Calculated properties

RPBE//r2SCAN+rVV10 predicts that the etch step (*N)3SiF + HCl(g) → (*N)2SiClF + *NH (HCl breaking the Si-N back bond) on non-crystalline Si₃N₄ with surface concentrations [NH₂] = 4.3 nm⁻² and [NH] = 4.3 nm⁻² (fourfold-coordinated Si, initially 1.61 Å from F and 1.74/1.74/1.75 Å from its N neighbors, 1.74 Å bond dissociates, 1.16 nm² simulation cell) (remark: r2SCAN+rVV10 missed its lab check on barriers; a higher saddle may lie on the way; its edge-sharing tetrahedra may be unusually reactive; one patch of a glass that a learned potential made; one site of one small amorphous model; the saddle covers only a later part of the step; the saddle covers only part of the step; the surface is metastable, as it has a lower form) has a backward barrier of 1.53 eV.

rev-vdW-DF2//r2SCAN+rVV10 predicts that the etch step (*O)2HfF2 + H2O(g) → (*O)HfF2(OH) + *OH (H2O breaking the Hf-O back bond; once the site has reacted with 1 HF; Hf in place of the reacting Si atom; the site also has a dative bond to *OH) on single-silanol-terminated (101) surface of α-cristobalite SiO₂ with a hydroxyl density of 4.9 nm⁻² (simulation cell of 1.63 nm²) (remark: r2SCAN+rVV10 missed its lab check on barriers) has a backward barrier of 0.04 eV.

r2SCAN+rVV10 predicts that a Si dangling bond (backed by two Si and one Ge, a centre of the Pb family) near the interface of SiO₂ on fully strained Si₀.₅Ge₀.₅(001) (a∥ = a_Si) (0.9 Å into the Si0.5Ge0.5 from interface 1, total charge 0, reaction: Si• + H2O → Si-OH + H) (remark: one path at one site in one model; the bonds that change differ from those named; the released atom ends up bonded, not free; may include a change elsewhere in the stack; not checked against measurements) has a backward barrier of 1.12 eV.